DFT results

- Al₂Mg₂Se₅ [No. 164]: r2SCAN+rVV10 computed offset of the lowest direct gap above the band gap Eg in a free-standing single layer 0.00 eV, monolayer ionization potential 5.18 eV, vacuum-level shift from one side of a freestanding layer to the other 0.00 eV, computed ΔEg (free-standing 1L − bulk) 0.15 eV, isolated-layer net areal moment density m/A 0 μB per nm²
- Ni₃Tb₂Sb₄ [No. 115]: r2SCAN atomic volume 21.0 Å3/atom
- Ba2RuZn3As4 [C2/m]: r2SCAN formation enthalpy -0.69 eV per atom
- Tl3InTe3 [P-1]: r2SCAN+rVV10 atomic volume 34.4 Å3/atom
- ditungsten carbide (W₂C) [No. 62]: r2SCAN formation enthalpy 0.01 eV per atom; vs observed: W2C (phase not stated): formation enthalpy -6.3 kcal/mol (298 K, combustion calorimetry)
- Cr₂Ti [No. 227]: r2SCAN mass density 6.35 g cm⁻³, ΔE vs. competing phases 82 meV/atom, atomization energy per atom 3.80 eV per atom, electronic density of states at the Fermi level N(EF) 0.46 per eV per atom
- perovskite sodium antimonate: PBEsol formation enthalpy -1.60 eV per atom
- OsCr₂ [No. 227]: PBE formation enthalpy 0.02 eV per atom
- Sn₂Cu₂Pb₆Se₉ [No. 166]: r2SCAN formation enthalpy -0.51 eV per atom
- MnNiS₄ [No. 14]: r2SCAN (remark: the magnetic order is undecided) magnetic moment per atom 0.50 μB/atom
- TlRbBr₃ [No. 5]: r2SCAN+rVV10 atomic volume 32.8 Å3/atom
- rubidium copper trichloride (RbCuCl₃) [No. 15]: r2SCAN formation enthalpy -1.38 eV per atom
- lead dioxide (PbO₂) [No. 150]: PBE magnetic moment per atom 0.00 μB/atom
- CoHfH₃ [No. 63]: r2SCAN magnetic moment per atom 0.00 μB/atom
- rh-indium(III) oxide: HSE06 magnetic moment per atom 0.00 μB/atom
- La2SbO2 [I4/mmm]: PBE mass density 6.16 g cm⁻³, ΔE vs. competing phases -73 meV/atom, atomization energy per atom 6.18 eV per atom, electronic density of states at the Fermi level N(EF) 0.18 per eV per atom